1. m-ZrO₂, yttrium–silicon complex (Y_Zr–Si_Zr), charge 0, spin 1/2, about C1 symmetry, nucleus: Zr with 7 O at 2.05 to 2.27 Å, 2.27 Å from the atom with the most spin: DFT-HSE06 (remark: a lower, rearranged state exists; the isotropic part is numerically unsure by about 3 MHz; the isotropic part lacks core polarization) zirconium-91 principal hyperfine coupling (smallest in magnitude) 5.73 MHz, ⁹¹Zr hyperfine interaction tensor eigenvalue of second-largest magnitude 5.77 MHz, ⁹¹Zr hyperfine interaction tensor eigenvalue of greatest magnitude 7.04 MHz